- pyrite-type PtSb2 in Pa-3: r2SCAN+rVV10 magnetic moment 0.00 μB/atom
- I4MgSn in P3m1, no. 156: r2SCAN+rVV10 atomic volume 37.0 Å^3/atom
- K-doped SnSe (10^16.3 cm⁻³) grown at 550 °C with an anion share of 1: r2SCAN (remark: in holes, at the solubility limit) log₁₀(doping limit/cm⁻³) 20.13
- Pt-covered Ru(0001) strained by −2% at a temperature of 25 °C and a pressure of 1 Pa: RPBE lowest second-layer exchange energy 1.01 eV, O + H reaction barrier 0.70 eV, forward activation energy of the OH + H step 0.29 eV